Simulation summary

Compound; Space group; Functional; Cell volume per atom [Å³/atom]
Ga3In3P2Sb4; Cm; r2SCAN meta-GGA; 28.7